With RPBE, we obtain for interstitial C at the asymmetric 35.4° grain boundary (1 -4 1)/(-11 -4 5) (Σ27) in bcc Mo (site ranked 50 of 67 from the most stable by a learned potential, 0.79 solute atoms per nm²) (remark: not checked against measurements) an energy of segregation from the most favorable bulk Mo site (negative for exothermic segregation) of -0.30 eV.